Computed values

hexagonal boron nitride, Si substituting for B paired with a N-site vacancy (SiB–VN), at the measured lattice, charge -1, spin 1/2, about C2 symmetry, nucleus: B with 3 N at 1.40 to 1.44 Å, 4.13 Å from the atom with the most spin, mean of 2 alike
functional: HSE06
remark: in a test radical the isotropic part was over 25% off the all-electron value
smallest-magnitude principal value of the ¹¹B hyperfine tensor: 1.91 MHz
middle ¹¹B hyperfine tensor eigenvalue (ordered by magnitude): 2.38 MHz
principal ¹¹B hyperfine coupling constant with the largest absolute value: 4.72 MHz
part of the ¹¹B hyperfine constant a_iso due to core-electron spin polarization: -0.63 MHz